Computed values

Q: What does DFT-r2SCAN give for the (010) surface of CuGa2O2(PO4) (C2/c)?
A: The surface energy σ is 0.58 J/m2.

Q: What does r2SCAN+rVV10 give for the (100) surface plane of Cl2Si (#63)?
A: The surface energy σ is 0.07 J/m2.

Q: What does DFT-r2SCAN give for the (10-10) surface plane of Cr7GdN16 (#187)?
A: The surface energy σ is 0.71 J/m2.

Task: estimate the DFT-r2SCAN result for the (210) surface plane of Ga5V2 (#127).
Answer: surface energy σ 1.43 J/m2

Task: estimate the DFT-r2SCAN result for the (001) surface of KCuZnTe2 (I-4m2).
Answer: surface energy σ 0.23 J/m2

Q: What does DFT-r2SCAN give for the (11-21) surface plane of B2Ir3Tb (#191)?
A: The surface energy σ is 2.00 J/m2.

Task: estimate the DFT-r2SCAN result for the (10-10) surface plane of CSn3Sr2Th3 (#193).
Answer: surface energy σ 0.88 J/m2

Q: What does DFT-r2SCAN give for the (001) surface of NaCa12Sn4SbTe18 (Cm)?
A: The surface energy σ is 0.30 J/m2.

Q: What does DFT-PBEsol give for the (111) surface plane of MoV (#221)?
A: The surface energy σ is 3.35 J/m2.

Q: What does DFT-r2SCAN give for the (211) surface of Ni6IrSb (Fm-3m)?
A: The surface energy σ is 1.88 J/m2.

Task: estimate the DFT-r2SCAN result for the (10-1) surface plane of AlOsRu6Ti6 (#12).
Answer: surface energy σ 3.12 J/m2

Task: estimate the DFT-r2SCAN result for the (103) surface of Fe3Al (P4/mmm).
Answer: surface energy σ 2.30 J/m2

Q: What does DFT-r2SCAN give for the (110) surface plane of Co2SnTeTi2 (#122) (ISPIN = 1)?
A: The surface energy σ is 1.84 J/m2.

Q: What does r2SCAN+rVV10 give for the (111) surface of LaYSe3 (Pnma)?
A: The surface energy σ is 0.86 J/m2.

Task: estimate the r2SCAN+rVV10 result for the (100) surface plane of B11C5P11Si5 (#25) (remark: may be polar).
Answer: surface energy σ 2.71 J/m2

Task: estimate the DFT-r2SCAN result for the (111) surface plane of Pt2YZr (#38).
Answer: surface energy σ 1.30 J/m2